- Pb2ZrTiO6 [P4mm], +2.4% biaxial strain in the (001) plane: DFT-LDA m_h* (harmonic average over directions) 0.533 m_e
- NbZr4N5 [Immm]: r2SCAN meta-GGA formation energy per atom -1.82 eV per atom
- BiAu₂Cl [#160]: r2SCAN meta-GGA electronic density of states near the Fermi level (within about 0.2 eV) 0.262 states/eV per atom, average electron speed at the Fermi level 6.429 10⁵ m/s
- AlGaO₃ [#161]: DFT (PBEsol) m_h* (harmonic average over directions) 1.481 m_e
- GeSi₂N₄ [#160], +3% strain applied along the [0001] axis: HSE03 computed energy gap 3.33 eV
- ordered W₀.₇₅Mo₀.₂₅Se₂ [#25], under biaxial strain of +1.5% in the (010) plane: CHGNet 0.3.0+D3(BJ) (machine-learned potential) strain energy 5.104 meV atom⁻¹, mean biaxial stress (tension positive) 2.752 GPa
- β-Sn-type InSb, under biaxial strain of +0.8% in the (001) plane: DFT (PBEsol) lattice parameter a 5.856 Å, cell length c 3.155 Å, density 7.263 g cm⁻³, mean nearest-neighbour (NN) spacing 3.032 Å, shortest In–X distance (X in the first shell) 3.032 Å, maximum first-shell In–neighbour separation r_max 3.155 Å; vs observed: unstrained InSb (F-43m): density = 5.789 g/cm³ (single crystal, 293 K)
- Rb2CrI6O18 [P-1]: PBE+U net magnetization 0.07 μB per atom